Computed values

We ran HSE06 on an Ag_Pt center (next to 8 Cu and 4 Pt) in Pt5PdCu6 [P2/m] (1 in every 10 substituted) (remark: doubtful: it includes the strain energy of another functional's geometry) and found that its substitution energy is 0.32 eV. When a Cl_O center (2-fold site) in copper(II) metasilicate [Pmma] (1 in every 18 substituted) is calculated with MACE-MPA-0+D3(BJ) (machine-learned potential) (remark: not the ground state), the substitution energy is 2.88 eV. When an In_Sn center in SnHg3Se4 [I-42m] (1 in every 4 substituted) is calculated with PET-MAD-S 1.6 (machine-learned potential), the substitution energy is -1.16 eV. When an Ag_Sn center in KSn2I5 [Fmmm] (1 in every 8 substituted) is calculated with AM05 (remark: doubtful: it includes the strain energy of another functional's geometry), the substitution energy is 1.42 eV. We ran PET-OMAD-S (machine-learned potential) on an In_Sn center in Mg2ScSn [P4/mmm] (1 in every 8 substituted) and found that its substitution energy is 0.46 eV. When a Hf_Ta center in TaW5Mo3 [P-1] (1 in every 4 substituted) is calculated with BEEF-vdW (remark: doubtful: it includes the strain energy of another functional's geometry), the substitution energy is 0.28 eV. When an In_Ga center in Y4PdAg2Ga [R-3m] (1 in every 4 substituted) is calculated with r²SCAN+rVV10, the substitution energy is 0.10 eV. When Sn substituting for Sb in YGa2Sb [P4/mmm] (1 in 8) is calculated with r²SCAN, the substitution energy is 0.11 eV.